HSE06 hybrid DFT predicts that orthorhombic CTiW (Pmn2_1, #31) has a calculated E_g of 0.00 eV. DFT (PBEsol) gives monoclinic AlN6Sc5 (P2/m, #10) (remark: without LO-TO splitting) a highest phonon wavenumber at q = 0 (without LO–TO splitting) of 680 cm-1. DFT (PBEsol) gives AgAlSiSe4 (I-4) an ε(0) of 9.8. r2SCAN meta-GGA gives monoclinic ordered Sc0.375In0.375Ga0.25N (P2/m, #10) (-2.4% isotropic strain within the (010) plane) a longest Sc bond length in the first coordination shell of 2.262 Å and a lattice strain perpendicular to the (010) planes of 1.562 %.